First-principles data

1. δ-molybdenum mononitride in P6₃mc: rVV10 μ_spin(Mo) 0.00 Bohr magnetons
2. Mo₅Ge₃ in P6₃/mcm: optB88-vdW μ_spin(Mo) 0.00 Bohr magnetons
3. molybdenum sesquisulfide in P2₁/m: PBE0 μ_spin(Mo) 0.17 Bohr magnetons